PBEsol run on Nb2Te3 (space group P21/m), neutral Te vacancy (5-fold site), 30-atom cell (remark: doubtful: it relaxed to a cell whose proportions differ from the given one's by over 8%) finished: density of states within about 0.4 eV of the Fermi level = 0.525 states/eV per atom